Simulation summary

Compound & Space group & Method & Plasma energy ħω_p [eV] & rms Fermi velocity ⟨v_F²⟩^(1/2) [×10⁵ m/s] & λ × ρ$_{0}$ [×10⁻¹⁶ Ω m²] & Plasma frequency along the direction where it is lowest [eV] & Largest intraband plasma frequency [eV] & ρλ product along the best axis [×10⁻¹⁶ Ω m²] \\
\hline
NpAuGa & No. 194 & r2SCAN & 3.42 & 3.68 & 16.5 & 2.48 & 4.76 & 8.97 \\